Q: What does HSE06 on r2SCAN geometries give for an O vacancy (charge +1; the missing O was bonded to 3 Ga; nearest metals Ga at 1.7 Å, Ga at 1.8 Å, Ga at 2.3 Å, Ga at 2.7 Å and Ga at 3.4 Å) in amorphous indium-gallium oxide (1:5 In:Ga) (remark: not checked against measurements; a learned potential made the glass; the structure isn't a minimum in HSE06; this form is never the stable one in HSE06)?
A: The In, Ga and H hyperfine-induced ESR width (SD of the full spectrum about its centre) is 62.9 mT, the rms width of the whole ESR spectrum from In, Ga and H hyperfine coupling with the dominant nucleus omitted is 29.3 mT and the normalized participation ratio of the spin density (~180-atom cell) is 0.041.